Simulation summary

- HfPdZn4 (P4/mmm), (101) surface, 11.5 Å film: HISS work function 4.2 eV
- Ta4Nb3 (R-3m), (0001) surface, 19.8 Å film: DFT (LDA) work function 4.2 eV
- YScGa(001) slab (Pnma, #62), 8.2-Å-thick slab: r2SCAN-L work function 2.8 eV
- MnS2 (R-3m, #166), freestanding sheet, layer count 4: DFT (LDA) work function 5.9 eV
- La6In2Sb, (10-10)-oriented film, about 8 Å thick, orientation given in the ordered crystal's axes, with zinc in place of the outermost indium: DFT-HSE06 work function 2.8 eV
- Zr3VTe8 (R-3m, #166), freestanding sheet, layer count 2: rVV10 work function 5.1 eV
- YZr3C2S2(11-20) slab (P3m1, #156), 3.4-Å-thick slab: DFT-PBEsol work function 3.4 eV
- Zr2ZnIn(110) slab (Pmmm, #47), 9.9-Å-thick slab: DFT-r2SCAN work function 4.2 eV
- Ti5Co4Cu(110) slab (P4/mmm, #123), 8.3-Å-thick slab: DFT-r2SCAN (remark: doubtful) work function 4.1 eV
- Y2PdAs2(10-10) slab (P6_3mc, #186), 11.0-Å-thick slab: r2SCAN+D3(BJ) work function 3.5 eV
- Ti2MoPd(110) slab (Fm-3m, #225), 11.0-Å-thick slab: EV93 work function 3.9 eV
- BaFe2H6(10-11) slab (P6/mmm, #191), 12.3-Å-thick slab: DFT-r2SCAN work function 3.5 eV